Computed values

r2SCAN+rVV10 predicts that tetragonal CdZn$_4$Se$_5$ [No. 119] has a volumetric mass density of 5.43 g/cm3, an energy above the convex hull of competing phases of 9 meV/atom and an E$_{coh}$ per atom of 2.96 eV per atom.